formula, symmetry, functional, result
La5YMg2 intermetallic, I4/mmm, r2SCAN meta-GGA, "ε″ (interband, 3 eV) 8.0; ε″ (interband, 5 eV) 3.6"
barium strontium gold oxide (BaSr4Au2O8), I4/mmm, r2SCAN meta-GGA, average net Bader charge per Ba atom 1.56 e; average net Bader charge per Sr atom 1.59 e; average net Bader charge per Au atom 0.97 e; average net Bader charge per O atom -1.23 e
Ni2Rh9Pt, P4/mmm, r2SCAN meta-GGA, formation energy from the elements 0.01 eV atom⁻¹
K4AgNp3O12, Im-3m, r2SCAN meta-GGA, NN Np–O separation 1.87 Å; NN Ag–O separation 2.41 Å; NN K–O separation 3.03 Å